Calculations on a C atom (bonded to 3 H and N; one of 4 alike) of intact adsorbed SiH2(NMe2)2 on adsorbate-free Mo(110) (θ = 0.89 nm⁻²) with r2SCAN on r2SCAN+rVV10 geometries yield a ground-state Bader charge of C of 0.42 e, a final-state Bader charge of C, including the core-hole charge of -0.74 e, a Bader electrons gained by the adsorbate upon core-hole creation (overestimates the charge transfer) of 0.52 and a CLS_max − CLS_min for C 1s over like atoms (initial state) of 0.26 eV.

With LAK on r2SCAN geometries, we obtain for an O atom (bonded to 1 In and 2 Ga; 3.73 Å from the defect) at an O vacancy with one H 3.7 Å away (charge -1; as H on metal; the missing O was bonded to 1 In and 2 Zn; the metals nearest to the vacant site are In at 1.7 Å, Zn at 1.8 Å, Zn at 1.9 Å, Zn at 2.5 Å and Zn at 3.2 Å) in low-density a-InGaZnO4 model with ρ = 5.24 g·cm⁻³ (remark: such values missed their lab check; a learned potential made the glass; metals trap two of the electrons, and in HSE06 such forms are almost never as stable as charge +1) an electric quadrupole coupling constant C_Q of the O-17 nucleus of -4.88 MHz.

With harmonic transition-state theory on r2SCAN+rVV10//rev-vdW-DF2, we obtain for Br atom transfer from adsorbed SiBr3N(CH3)2 to the Si-terminated Mo5Si3(110) surface, leaving SiBr2N(CH3)2* (remark: the same calculation in rev-vdW-DF2 missed its lab check on barriers) a log10 k_fwd (s⁻¹) at 200 °C of 8.0, a log10 k_fwd (s⁻¹) at 300 °C of 8.7, a log10 k_fwd (s⁻¹) at 400 °C of 9.2, a common logarithm of the rate constant of the back reaction in s⁻¹ per site, at 300 °C and unit coverages of -6.3 and a log10 of the reaction probability per incident gas molecule at 300 °C of -3.7.

Calculations on a short-circuited Mo(110)/Hf0.5Zr0.5O2(001)/Mo(110) capacitor with a polar Pca2_1 film (8 cation planes thick, ordered alloy, bcc Mo strained to fit the film, abrupt single-domain model, polarization counted from cubic fluorite, with Sr in place of all the outermost cations and 1 O removed for each outermost cation at its top interface, polarized toward the top interface) with RPBE on r2SCAN+rVV10 geometries (remark: not checked against measurements; the film became distorted at an interface) yield an electric field in the film perpendicular to the interfaces (positive in the polarisation direction) of 4.0 MV/cm.